When the gas-phase protolysis SiH2F2 + H2 → SiH3F + HF is calculated with transition-state theory with Eckart tunneling on ωB97M-V//ωB97X-D3(BJ) (remark: this method missed its lab check on rates), the decadic logarithm of the fraction of reactive collisions in the infinite-pressure limit at 100 °C is -36.9, the decadic logarithm of the fraction of reactive collisions in the infinite-pressure limit at 200 °C is -29.8, the decadic logarithm of the fraction of reactive collisions in the infinite-pressure limit at 300 °C is -25.2 and the decadic logarithm of the fraction of reactive collisions in the infinite-pressure limit at 400 °C is -21.9. When a Nb dopant on a Si site (Nb_Si) in titanium silicocarbide (space group P6_3/mmc, #194) is calculated with r2SCAN, the q_Bader(Nb) is -0.09 e, the magnetic moment on the Nb atom is 0.08 μB, the relaxation volume is 5.5 Å³, the shortest Nb-Ti interatomic distance is 2.75 Å and the shortest Nb-Si interatomic distance is 2.91 Å. We ran r2SCAN+rVV10 on a C atom (in C2H5Zn; bonded to 2 H, C and Zn) of the adsorbed product of the step O-H* + ZnEt2 → O-ZnEt* + C2H6 on hydroxylated m-HfO2(-111) with 2.3 terminal OH, 2.3 bridging OH and 2.3 H2O per nm² (areal coverage of 0.76 per square nanometer) (remark: the product may have lower forms) and found that its d(C–H) is 1.10 Å, its C–C bond length is 1.53 Å, its d(C–Zn) is 1.96 Å and its height h above the top non-H atom of the adsorbate-free slab is 1.6 Å. We ran r2SCAN+rVV10 on the reaction C5H5* → C5H4* + H* (ligand's decomposition on a metal; following CpH → C5H5* + H) on clean platinum (111) surface (1.07 nm² surface cell) (remark: its electronic state is in doubt) and found that its zero-point energy difference between transition state and initial state is -0.16 eV and its change in the calculated reaction energy on including ZPE is -0.19 eV. When the etch reaction CuCl(s) + NH3(g) → CuCl(NH3)(g) of CuCl (bulk) (space group F-43m) is calculated with RPBE//r2SCAN+rVV10 (remark: only r2SCAN+rVV10 has a lab check's verdict), the overall energy of reaction per atom etched is -0.31 eV. We ran TASK on an O vacancy near the interface of Al2SiO5 on GaN(0001) (3.0 Å into the amorphous Al2SiO5 from interface 1, the Ga face, (0001), of GaN against Al2SiO5, at a site bonded to 1 Al + 1 Si) (remark: one site in one model; a metastable level in HSE06; includes a wider rearrangement of the stack; not converged with the cell's size; a lower structure may be missing; the same calculation in HSE06 missed its lab check) and found that its trap energy ET − EV for the +2/+1 transition, with respect to the GaN valence band is 2.50 eV. When Mg on Si's site next to Sc on Si's site in 4H-SiC (space group P63mc) (in its lowest form at each charge) is calculated with r2SCAN (remark: the spin is unsure; not checked against measurements), the lowest eigenvalue of the elastic dipole tensor in charge state 0 (positive for lattice expansion) is 19.7 eV, the P2 (q = 0), elastic dipole tensor eigenvalue with P1 ≤ P2 ≤ P3 (positive for expansion) is 25.3 eV and the highest principal component of the elastic dipole tensor, P_max (charge state 0, positive for expansion of the host) is 25.9 eV. When ZrO2:(Ca,Mo) in the polar Pca2₁ phase, on 6.25% and 6.25% of cation sites respectively (cell and ions relaxed to zero stress, single Zr28Ca2Mo2O64 SQS cell) is calculated with r2SCAN+rVV10, the V/N_cation is 34.04 Å³ and the mean polar shift of the anions from ideal fluorite positions is 0.276 Å. When the reaction Sn-O + NH3 → Sn-NH2 + H-O of one molecule with one Sn-O bond in non-crystalline ZnSnO3 (lowest located in a site search for this bond type) is calculated with rev-vdW-DF2 on r2SCAN+rVV10 geometries (remark: the same calculation in r2SCAN+rVV10 missed its lab check on reaction energies; a learned potential made the glass; the search is unsure in glasses with a metal; may be too high, as the bonds picked for it gave no value; the attacked bond doesn't fully break; includes a lasting rearrangement of the glass), the reaction energy relative to the gas-phase molecule and the pristine glass (negative = exothermic) is 0.60 eV. We ran PBEsol ΔSCF on r2SCAN+rVV10 geometries on an N atom (bonded to 2 H and C, and to Ga of the surface; donating an H bond to O) of intact adsorbed aniline on bare β-Ga2O3(010) (coverage 0.73 per nm²) (remark: not checked against measurements; the surface is metastable, as it has a lower form) and found that its N 1s photoemission binding-energy shift ΔEb from the N site bonded to 2 H and C in an isolated aniline molecule is 0.83 eV. When Y diffusion along the coincidence interface of Rh(111) with O-terminated α-quartz SiO2(0001) (matched at 13:4 surface cells, rotated by 13.9°, SiO2 strained by -1.5% and -1.5%) is calculated with PBEsol (remark: the same calculation in r2SCAN missed its lab check; an idealized interface), the relative energy of substitutional Y, referenced to the most stable Y state there is 0.49 eV and the ΔE(Y_Rh–V_Rh) vs. the lowest-energy Y configuration there is 0.00 eV. We ran r2SCAN+rVV10 with HSE06 band edges on interstitial Ag in In3AlAs4 (space group P-43m) (an ordered alloy, in the growth that favours it most, with chemical potentials relative to the elements of 0 eV for Ag) (remark: a lower state may be missing; not checked against measurements) and found that its energy of formation for net charge +1 with the electron chemical potential at the VBM is 0.65 eV and its formation energy (EF = Eg/2) is 1.17 eV. We ran DD-r2SCAN on the Fe–H complex (Fe_Ga–H_i) in hexagonal gallium(III) nitride (net spin moment: 5 μB for charge +1, 4 μB for charge 0, metastable defect configuration for charge +1) and found that its ΔQ in the one-dimensional configuration coordinate diagram (+1/0) is 4.25 amu^½ Å and its peak atomic displacement for the +1/0 charge-state pair is 1.04 Å. We ran binary-encounter-Bethe (BEB) theory on G0W0 levels//ωB97X-D3(BJ) on gaseous Y(OMe) (name: methoxoyttrium) (remark: not checked against measurements) and found that its σ_ion (total, electron impact, 50 eV) is 11.4 Å², its σ_ion (total, electron impact, 70 eV) is 11.3 Å², its σ_ion (total, electron impact, 100 eV) is 10.6 Å², its σ_ion (total, electron impact, 200 eV) is 8.07 Å², its σ_ion (total, electron impact, 500 eV) is 4.65 Å² and its σ_ion (total, electron impact, 1000 eV) is 2.80 Å². We ran HSE06 on the Ga–S complex (Ga_As–S_As) in ZB gallium(III) arsenide (charge +1, spin 1, about Cs symmetry, nucleus: As with 4 Ga at 2.45 to 2.47 Å, 4.02 Å from the atom with the most spin, mean of 2 alike) (remark: the ground state is unsure; the isotropic part lacks core polarization; in a test radical the isotropic part was over 25% off the all-electron value) and found that its ⁷⁵As principal hyperfine coupling constant of smallest magnitude is 6.08 MHz, its arsenic-75 hyperfine tensor eigenvalue with the middle absolute value is 7.43 MHz and its largest-magnitude principal value of the ⁷⁵As hyperfine tensor is 42.3 MHz. When a Re dopant on an Al site (Re_Al) in InAl7N8 (space group Cm, #8) (atomically ordered alloy, substitution at the 4b Wyckoff site, 4 neighbouring N atoms, average site–N distance 1.90 Å) is calculated with r2SCAN, the nearest-neighbour distance dNN of Re (neighbour: N), charge +4 is 1.82 Å, the Re displacement from the ideal lattice site, charge state +4 is 0.06 Å, the nearest-neighbour distance dNN of Re (neighbour: N), charge +3 is 1.86 Å, the Re displacement from the ideal lattice site, charge state +3 is 0.08 Å, the nearest-neighbour distance dNN of Re (neighbour: N), charge +2 is 1.94 Å and the Re displacement from the ideal lattice site, charge state +2 is 0.11 Å.